compound & symmetry & system & theory & remark & net magnetic moment [μB per atom] \\
\hline
intermetallic Co$_2$Ni$_5$Pt$_3$Cu$_6$ & #1 & - & DFT-r2SCAN & - & 0.5 \\
intermetallic CrRu$_3$Al$_2$ & #65 & - & rev-vdW-DF2 & - & 0.1 \\
IrNi3 & P4/mmm & (110) surface, 7.3 Å film & DFT-r2SCAN & - & 0.8 \\
rubidium chromium chloride (Rb$_2$CrCl$_4$) & #139 & (001) facet, 7.9 Å film & PBEsol+U & - & 0.6 \\
intermetallic Sc$_2$MnRh$_3$ & #65 & (010) facet, 6.6 Å film & HSEsol & - & 0.8 \\
CrAsS$_4$ & #12 & - & DFT-HSE06 & - & 0.5 \\
intermetallic IrCo$_5$ & #189 & - & DFT-HSE06 & - & 1.7 \\
intermetallic RhPt$_2$Ni$_2$Al$_5$ & - & (110)-cut slab, about 8 Å thick (on the ordered crystal's own axes), with Co for the outermost Pt & DFT-r2SCAN & - & 0.1 \\
intermetallic U$_4$Ir$_4$TlIn & #83 & - & PBEsol+SOC & - & 0.2 \\
MnFeCo3PtNi2 & P2/m & - & WC & - & 1.6 \\
intermetallic MnPd$_4$ & #87 & (001) facet, 7.8 Å film & DFT (LDA) & not the ground state & 1.0 \\
intermetallic CoNiCu$_2$ & #160 & (11$\bar{2}$0) facet, 5.0 Å film & DFT-r2SCAN & - & 0.7 \\